Compound & Space group & Case & Method & Result \\
\hline
InGaSb₂ & P3m1 & (0001)-plane biaxial strain: -1% & PBEsol & lattice strain perpendicular to the (0001) planes 0.494 % \\
K₃CoF₆ & Fm3̄m & (001)-plane biaxial strain: +3% & MACE-MPA-0 (machine-learned potential) & average volume per atom 18.6 Å³ per atom \\